First-principles data

[vdW-DF2] AsH2(tBu) adsorbed on bare Cu(111), molecular adsorption, coverage 1.14 nm⁻²: shortest bond from adsorbate As to surface Cu = 2.57 angstrom